First-principles data

Task: estimate the PBEsol+DMFT result for Nb6C (space group P-31m) (on the lattice of Zr6C).
Answer: maximum PM-phase persistent d-shell moment 0.158 Bohr magnetons, maximum instantaneous local moment of a d shell 1.771 Bohr magnetons and mass enhancement factor 1.161

Q: What does LDA give for HgKCl3 (space group Pm-3m)?
A: The heat of formation is -1.30 eV/atom.
In experiments on HgKCl3 (phase not stated), the formation enthalpy is -671.1 kJ/mol.

Task: estimate the GW (G₀W₀@HSE06) result for InGaAl2N4 (space group P3m1).
Answer: calculated energy band gap 2.76 eV

Task: estimate the MACE-MPA-0 (machine-learned potential) result for In2Li2SrP2 (space group R-3m).
Answer: average volume per atom 23.2 Å³ per atom